{"formula": "CaPbSn2O6", "sg": "Pmm2", "case": "at 3 GPa", "xc": "PBEsol", "computed smallest direct gap [eV]": 2.624}
{"formula": "Sn3GeO8", "sg": "Pmmm", "case": "+1% biaxial strain in the (010) plane, other dimensions held", "xc": "HSE06@PBE", "computed smallest direct gap [eV]": 2.366}
{"formula": "Bi2Si3O9", "sg": "P63/m", "case": "+1.5% biaxial strain in the (10-10) plane, other dimensions held", "xc": "HSE06", "computed smallest direct gap [eV]": 5.117}
{"formula": "antiperovskite Sr3SnO", "xc": "SOGGA11-X", "computed smallest direct gap [eV]": 1.454}
{"formula": "SiGeC2", "sg": "P3m1", "case": "at 8 GPa", "xc": "MS0", "computed smallest direct gap [eV]": 3.776}
{"formula": "Ag2CaCl4", "sg": "C2/m", "case": "on the lattice of Ag2CaBr4", "xc": "DD-r2SCANH", "computed smallest direct gap [eV]": 5.378}
{"formula": "TlPbBr3", "sg": "Pnma", "xc": "PBEsol", "computed smallest direct gap [eV]": 2.474}
{"formula": "Sr3PSb", "sg": "Pmmn", "xc": "r²SCAN", "computed smallest direct gap [eV]": 1.243}
{"formula": "Pb4SSe2Te", "sg": "C2/m", "xc": "r²SCAN", "computed smallest direct gap [eV]": 0.792}
{"formula": "KRb5Ag2Br4", "sg": "C2/m", "xc": "DD-PBE0+SOC", "computed smallest direct gap [eV]": 3.305}
{"formula": "SrPb4O5", "sg": "C2/m", "xc": "r²SCAN", "computed smallest direct gap [eV]": 0.835}
{"formula": "Rb2CaSe2O8", "sg": "R-3m", "xc": "r²SCAN", "computed smallest direct gap [eV]": 4.569}